DFT results

Q³ α-cristobalite SiO2(101) surface (4.9 SiOH nm⁻²), band of the O-H stretch of weakly hydrogen-bonded OH bonded to Si (the higher in wavenumber of 2 such; one mode per cell) at the reacting site before the step O-H* + Ir(MeCp)(chd) → O-Ir(chd)* + MeCpH (chd = 1,3-cyclohexadiene), lateral cell size 1.6 nm² / rev-vdW-DF2 (remark: such values missed their lab check in r2SCAN+rVV10) / harmonic frequency 3623 cm⁻¹
InGaZnO4 (amorphous, surface OH: 6.9 nm⁻²), band of the antisymmetric deformation of CH3 bonded to C (4 modes per cell) at the reacting site before the step O-AlMe(OiPr)* + H2O → O-Al(OH)(OiPr)* + CH4 (earlier: AlMe2(OiPr) monomer binds at O-H and loses Me as CH4), lateral cell size 1.2 nm² / r2SCAN+rVV10 (remark: such values missed their lab check in r2SCAN+rVV10; one small patch, and a learned potential made the glass) / mean harmonic wavenumber weighted by IR intensity 1488 cm⁻¹ / harmonic frequency of the deuterated isotopologue (D replacing H) 1070 cm⁻¹
orthorhombic HfO2 (hafnium dioxide) (No. 29), N-Y pair (N(O)–Y(Hf)), charge 0, at a 3-fold site of O, C1 symmetry, local vibrational mode: the only one / HSE06 at r2SCAN's lattice (remark: its lab check passed, but had no case like this; may lie within the host's longitudinal optical band) / harmonic vibrational frequency 870 cm⁻¹
(0001) surface of β-Si3N4 bearing 6.0 NH2 and 6.0 NH per square nanometer, band of the N-H stretch of weakly hydrogen-bonded NH bonded to two Si (one mode per cell) at the reacting site after the step N-HfCl3* + N2H4 → N-HfCl2(NHNH2)* + HCl (earlier: HfCl4 binds at N-H and loses Cl as HCl), lateral cell size 1.5 nm² / PBEsol (remark: such values missed their lab check in r2SCAN+rVV10; the product may have lower forms) / harmonic frequency 3309 cm⁻¹
clean Si(111)-2×2 with adatoms, band of the bend of SiH bonded to two Cl and Si (the lower in wavenumber of 2 such; one mode per cell) at the reacting site after the step SiH2Cl2(g) → SiHCl2* + H* (at an adatom and the nearest rest atom (bare Si and bare Si)), 1.5 nm² cell / PBEsol (remark: the product may have lower forms) / harmonic frequency 693 cm⁻¹